CuPN$_{2}$ [I$\bar{4}$2d], holes / HSE06 with spin–orbit coupling / peak τ-scaled power factor σS²/τ at 300 K: 25 ×10¹⁰ W/(m K² s) / peak τ-scaled power factor σS²/τ at 600 K: 34 ×10¹⁰ W/(m K² s) / peak τ-scaled power factor σS²/τ at 900 K: 33 ×10¹⁰ W/(m K² s)